Simulation summary

formula	space group	case	method	remark	result
oxygen interstitial near the interface between orthorhombic HfO$_2$(100) and amorphous SiO$_2$	-	0.1 Å into the orthorhombic HfO2 from interface 1, bonded to 4 Hf at charge +1, bonded to 3 Hf at charge -2	TASK	one site in one model; a metastable level in HSE06; the defect moves or rebonds away from this site; its depth differs with its charge; the same calculation in HSE06 missed its lab check	defect charge transition energy (0/-1) above the valence band edge of orthorhombic HfO$_2$ 2.67 eV
surface step Si$_2$H$_6$* + I* → SiH$_3$SiH$_2$* + HI* on the Si-terminated Mo$_3$Si(110) surface carrying 5.9 preadsorbed I per nm²	-	1.35 nm² cell	harmonic transition-state theory on RPBE//rev-vdW-DF2	it may split as it lands; the barrier may be too high, as the path starts above the reactants' lowest state; the layer rearranges into a higher form than its reference, and a lower one may exist	log10 of the forward reaction rate per site in s⁻¹ at unit coverages and 200 °C -9.6; log10 of the forward reaction rate per site in s⁻¹ at unit coverages and 300 °C -6.0; log10 of the forward reaction rate per site in s⁻¹ at unit coverages and 400 °C -3.5
SiO2 on the polar faces of 4H-SiC	-	C dangling bond (backed by three Si) with added F (charge 0; 0.2 Å into the 4H-SiC from the interface at the C face (000-1) of 4H-SiC; nearest its centre are C at 0.7 Å, F at 0.7 Å and Si at 2.1 Å) in a stack	PBEsol on HSE06 geometries	atoms' shifts narrowly missed their lab check; one small model of the interface	change in initial-state O 1s binding energy caused by the defect at one atom 3.1 Å from its centre -0.05 eV; change in initial-state Si 2p binding energy caused by the defect at one atom 3.1 Å from its centre -0.08 eV; initial-state contribution to the defect-induced Si 2p binding-energy shift ΔE$_B$ of an individual atom 3.2 Å from the defect center (algebraically lower of 2 distinct shifts at that distance) -0.09 eV; initial-state contribution to the defect-induced Si 2p binding-energy shift ΔE$_B$ of an individual atom 3.2 Å from the defect center (algebraically higher of 2 distinct shifts at that distance) -0.02 eV; change in initial-state O 1s binding energy caused by the defect at one atom 3.3 Å from its centre -0.17 eV; change in initial-state O 1s binding energy caused by the defect at one atom 3.5 Å from its centre -0.12 eV
the reaction WF6* + SiH3* → WF5* + SiH3F* on W(110)	-	-	harmonic transition-state theory on r2SCAN+rVV10//rev-vdW-DF2	the same calculation in rev-vdW-DF2 missed its lab check on barriers; DFT didn't follow the whole path	log10 of the reverse rate constant in s⁻¹ at 300 °C, per site at unit coverages -7.7
shorted MIM capacitor with a wurtzite Al$_{0.67}$Sc$_{0.33}$N(0001) dielectric and Al(111) electrodes	-	8 cation planes thick, ordered alloy with zigzag chains of the rarer cation, fcc Al strained to fit the film, abrupt single-domain model, polarized from bottom to top, with one N vacancy in the outermost layer at the bottom interface, one per 55 Å², neutral cell	RPBE on r2SCAN+rVV10 geometries	not checked against measurements; an electrode reconstructed	VFE (uncorrected, relative to N$_2$ at 0 K) 2.62 eV
Si(110), with one H on each top Si atom	-	etch step (*Si)(*SiH)2Si• + SF4(g) → (*Si)(*SiH)2SiF + SF3(g) (the dangling bond taking F from SF4), 1.25 nm² cell	HSE06-D3(BJ)//r2SCAN+rVV10 with a CCSD(T) cluster correction	this method missed its lab check on barriers; its electronic state is in doubt; semilocal DFT tends to lower or remove radicals' barriers	backward activation energy E$_a$,b (adsorbed products as reference) 2.26 eV
TiO2	P42/mnm	rutile-type structure, in tension along [110], other stresses relaxed	RPBE	not checked against measurements; in r2SCAN an instability sets in before the peak	ε$_{eng}$ at peak tensile stress 15 %
self-trapped holes (a peroxide at charge +2) in amorphous InGaZnO4 (cooled at 3 K/ps)	-	on atoms within a few Å of an O site at the top of the valence band, originally bonded to Ga at 1.86 Å, Zn at 2.01 Å, Ga at 2.08 Å, Zn at 2.16 Å, Fermi level at the conduction band minimum, against the perfect film	HSE	a learned potential made the glass; not checked against measurements, and a related check on crystals missed; one site in one model	E^f (q = +2) 3.08 eV
reaction NiCp2(g) + 43/4 O2(g) → Ni(s) + 10 CO2(g) + 7/2 H2(g) + 3/2 H2O(g)	-	-	ωB97M(2) with measured sublimation enthalpies	the same calculation in ωB97M-V missed its lab check	heat of reaction at 298 K (ΔH) -46.39 eV
a-In–Ga–Zn–O with cation ratio In:Ga:Zn = 3:2:1	-	O atom (bonded to 2 In and 1 Ga; 3.29 Å from the defect) at an O vacancy holding one H (charge -1; as H on metal; the missing O was bonded to 3 In; nearest metals In at 1.9 Å, In at 2.0 Å, In at 2.4 Å, In at 3.0 Å and Ga at 3.5 Å)	r²SCAN	such values missed their lab check; a learned potential made the glass; metals trap two of the electrons, and in HSE06 such forms are almost never as stable as charge +1	nuclear quadrupole coupling constant C_Q of ¹⁷O -4.43 MHz; electric field gradient asymmetry parameter 0.84
InAl3As4	P-43m	Ru on Al's site, an ordered alloy	HSE	-	d$_{NN}$(Ru–As) at q = -2 2.46 angstrom; Ru displacement from the ideal lattice site, charge state -2 0.01 angstrom
gas-phase ion-pair formation e⁻ + TiH(iPr)3 → TiH(iPr)2⁺ + iPr⁻ + e⁻	-	-	r2SCAN-D4//ωB97X-D3(BJ)	not checked against measurements	thermochemical reaction threshold ΔE(0 K) 8.12 eV
cobalt metal	P6$_3$/mmc	S$_{i}$, ferromagnetic, most stable site, S next to 7 Co	RPBE	rough, from a coarse k-mesh	V$_{rel}$ 17.7 Å³
rearranged F-bearing amorphous SiO$_2$ surface at an adsorbed HF coverage of 4.1 nm⁻²	-	1.45 nm² cell	RPBE//r2SCAN+rVV10	a rebuilt layer, which a real surface needn't reach; one patch of a glass that a learned potential made	shift of the vacuum level from the unmodified surface, relative to the potential deep in the slab -0.03 eV
wurtzite AlN alloyed with Ca and Ti at 8.33% and 8.33% of the cation sites, respectively	-	(0001) film at -3% biaxial strain, one quasi-random Al40Ca4Ti4N48 cell, uniform polarization reversal through the layered hexagonal structure	HSE06 on r2SCAN+rVV10 geometries	not checked against measurements	switching barrier E$_b$ 607.0 meV per formula unit
wurtzite GaN	P63mc	As on N's site next to Li on Ga's site, charge -1, spin 1/2, about C3v symmetry, nucleus: Li with 3 N at 1.96 Å, 1 As at 2.39 Å and 3 Ga at 2.64 Å, part of the defect, 2.39 Å from the atom with the most spin	r2SCAN on HSE06 geometries	-	⁷Li Fermi contact coupling A$_{iso}$ -3.72 MHz; ⁷Li dipolar hyperfine coupling T (A∥ = a$_{iso}$ + 2T) 1.83 MHz; ⁷Li quadrupolar coupling constant C$_Q$ -0.38 MHz; Voronoi spin population of the atom 0.038 electrons
hafnium zirconate	Pc	La$_{Zr}$-Ga$_{Hf}$ associate, polar orthorhombic phase, Hf and Zr in alternate (001) planes, charge -1, spin 1/2, about C1 symmetry, nucleus: Zr with 7 O at 2.05 to 2.30 Å, 2.15 Å from the atom with the most spin	DD-PBE0 on HSE06 geometries	this charge is never the stable one; the isotropic part lacks core polarization	axial hyperfine parameter b of ⁹¹Zr (defined by A∥ = a + 2b) -0.41 MHz
polar orthorhombic Hf$_{0.25}$Zr$_{0.75}$O$_2$ (space group 29) with cation-site Ca at 6.25% and compensating O vacancies on 3.12% of the O sublattice	-	stress-free, one quasi-random Zr23Hf7Ca2O62 cell, uniform polarization reversal with the polar and spacer layers swapping roles	GGA-PBEsol	the same calculation in r2SCAN+rVV10 missed its lab check; real films switch at far lower fields	intrinsic coercive field for forward switching, from the steepest slope of the energy path 7.8 MV/cm; ideal coercive field from the steepest point of the switching energy profile, backward 2.4 MV/cm
a-In–Ga–Zn–O with cation ratio In:Ga:Zn = 1:3:2	-	Ga atom (neighbours O at 1.84, 1.85, 1.86 and 1.92 Å; nearest metal Zn at 2.82 Å; 4.86 Å from the defect) at an O vacancy with one H 3.6 Å away (charge 0; as H on metal; the missing O was bonded to 1 Ga and 3 Zn; the metals nearest to the vacant site are Zn at 1.4 Å, Ga at 1.8 Å, Ga at 3.2 Å, Zn at 3.4 Å and Ga at 3.6 Å)	r²SCAN	a learned potential made the glass; this form is never the stable one in HSE06	s contribution to the local spin moment in the PAW sphere 0.004 electrons; p component of the local spin magnetization in the PAW sphere 0.004 electrons; d-orbital spin population in the atom's PAW sphere 0.001 electrons
elementary step Ni(CO)$_4$* → Ni(CO)$_3$* + CO* on NiAl(110) with mixed Al/Ni termination	-	-	harmonic transition-state theory on optB88-vdW//rev-vdW-DF2	the same calculation in rev-vdW-DF2 missed its lab check on barriers; no saddle was found on the path	log10 of the reverse rate constant in s⁻¹ at 300 °C, per site at unit coverages 9.8; common logarithm of the reaction probability per molecule striking the surface from the gas at 300 °C 0.0
the aqueous conversion of [Ce(C2H4NO2)(H2O)6]²⁺ (dodecahedral, doublet, ligand bound by 1 O on N and 1 carbonyl O, protonated at amide N) to [Ce(C2H4NO2)(H2O)8]²⁺ (tricapped trigonal prismatic, doublet, ligand bound by 1 carbonyl O, protonated at amide N)	-	balanced by liquid water; ligand, in any protonation state: acetohydroxamate	LC-ωPBE-D3(BJ)/SMD//B3LYP-D4 with no outer waters	not checked against measurements	change in standard Gibbs free energy at 25 °C 33.5 kJ/mol
SiH$_2$I$_2$* ⟶ SiHI$_2$* + H* on a 17.7 nm⁻² Pt-precovered, Si-terminated PtSi(011) surface (b < a < c)	-	1.58 nm² cell	harmonic transition-state theory on RPBE//rev-vdW-DF2	a pose with a barely broken bond is lower; an adsorbed state may be short-lived; the saddle is mainly another motion than the bond's breaking	log10 of the reverse rate constant in s⁻¹ at 300 °C, per site at unit coverages 1.8
AlOs	Pm$\bar{3}$m	Be$_{Al}$	r²SCAN	-	Bader charge on Be 1.59 e; local magnetic moment on Be 0 μB; V$_{rel}$ -4.6 Å³; shortest beryllium-osmium distance 2.52 angstrom; shortest beryllium-aluminum distance 3.01 angstrom
c-boron monoarsenide	-	H$_{i}$-Vac$_{B}$ associate, charge -2, nearly C3v symmetry, local vibrational mode: the only one, mainly a stretch of As-H	RPBE at r2SCAN's lattice	the structure may be metastable in r2SCAN; may depend on the cell's size and k-points	wave number within the harmonic approximation 1928 cm^-1